Calculated properties

A 2D slab of SnPt2S2Te3Se (uniaxial strain εxx = +2.4%, x ∥ shortest lattice vector) was studied in DFT (r2SCAN), where its energy difference ΔE with respect to the unstrained lattice equals 5.132 meV atom⁻¹ and its 2D uniaxial stress σ (positive in tension) equals 1.653 N/m.

GeWO5 in Pmma (+1.5% [100] uniaxial strain, lateral dimensions fixed) was studied in MACE-MPA-0 (machine-learned potential), where its energy difference ΔE with respect to the unstrained lattice equals 2.709 meV atom⁻¹ and its tension-positive uniaxial stress equals 4.960 GPa.